First-principles data

gas-phase dissociation SiF3(NHtBu) → SiF3 + NHtBu / PBE0-D3(BJ)//ωB97X-D3(BJ) (remark: not checked against measurements) / bond dissociation energy (BDE) at 0 K: 4.68 eV
gas-phase dissociation BCl(OMe) → B(OMe) + Cl / ωB97M-V//ωB97X-D3(BJ) (remark: not checked against measurements) / bond dissociation energy (BDE) at 0 K: 3.03 eV
removal of one bromine atom from an isolated TeOBr molecule to leave TeO / CCSD(T)//ωB97X-D3(BJ) (remark: not checked against measurements) / bond dissociation energy (BDE) at 0 K: 2.00 eV
gas-phase dissociation GeMe3(CF3) → GeMe3 + CF3 / PBE0-D3(BJ)//ωB97X-D3(BJ) (remark: not checked against measurements) / bond dissociation energy (BDE) at 0 K: 3.37 eV